Calculated properties

| Crystal | System | Theory | Average V–O bond distance for coordinated phosphoryl groups [Å] | Mean V–O(oxido) bond length [Å] | Mean vanadium–oxygen distance for coordinated OH⁻ [Å] | Mean vanadium–oxygen distance for inner-sphere water ligands [Å] | Total number of HBs donated to the outer solvating waters | Number of HOH···solute hydrogen bonds from the outer waters |
|---|---|---|---|---|---|---|---|---|
| [VO(H2PO4)(H3PO4)(OH)(H2O)2]+ in aqueous media | octahedral, singlet, ligand bound by 2 phosphoryl O, protonated at phosphoryl O ×5; ligand, in any protonation state: phosphate | B3LYP-D4/C-PCM with 12 explicit outer waters | 1.933 | 1.563 | 1.758 | 2.285 | 7 | 4 |